Simulation summary

[PBE0-D3(BJ)//ωB97X-D3(BJ)] dissociative electron attachment to gas-phase WBr yielding Br⁻ and W (remark: not checked against measurements; a ground state's spin is unsure): thermodynamic threshold (T = 0 K) = 0.32 eV